tantalum incorporated at one Al lattice site 2.9 Å beneath the NiAl(100) surface (Al-terminated) | BEEF-vdW on rescaled rev-vdW-DF2 geometries (remark: the same calculation in rev-vdW-DF2 missed its lab check on pure metals) | seg. energy (ref. like site at depth 5.7 Å, negative favors this site): -0.19 eV
substitutional Al on a top-layer N site of the TiN(100) surface, Al does not stay on-site when relaxed | RPBE on rescaled rev-vdW-DF2 geometries (remark: the same calculation in rev-vdW-DF2 missed its lab check on pure metals; reference state: run without spin, though it may be magnetic) | seg. energy (ref. like site at depth 4.3 Å, negative favors this site): -4.95 eV
P in place of one Si atom 2.1 Å below the Sc-terminated ScSi(010) surface, axes c < a < b | rev-vdW-DF2 (remark: this method missed its lab check on pure metals; run without spin, though it may be magnetic; reference state: run without spin, though it may be magnetic) | seg. energy (ref. like site at depth 5.4 Å, negative favors this site): 0.02 eV
Os [P63/mmc, #194], Be replacing Os at the I_2 fault, (0001) plane, | PBEsol on r2SCAN geometries (remark: not checked against measurements; the reference site may not be converged) | E_seg at the site nearest the fault plane, negative for binding: -0.275 eV
IrAl [Pm-3m, #221], Cr_Al at the (110) APB, 1/2[1-11] shift, after a sideways translation away from the ideal geometry | PBEsol on r2SCAN geometries (remark: not checked against measurements) | E_seg at the site nearest the fault plane, negative for binding: 0.090 eV | segregation energy at the lowest-energy site near the fault (negative = bound): -0.120 eV
S in place of one Si atom 2.6 Å below the Si/Ti-terminated Ti5Si3(0001) surface | RPBE on rescaled rev-vdW-DF2 geometries (remark: the same calculation in rev-vdW-DF2 missed its lab check on pure metals; reference state: not fully relaxed) | seg. energy (ref. like site at depth 5.1 Å, negative favors this site): -0.02 eV
AlN [F-43m, #216], Ga_Al at the (111) intrinsic stacking fault, defect charge of 0 | HSE06 on r2SCAN geometries (VASP) (remark: not checked against measurements) | E_seg at the site nearest the fault plane, negative for binding: 0.063 eV | segregation energy at the lowest-energy site near the fault (negative = bound): 0.002 eV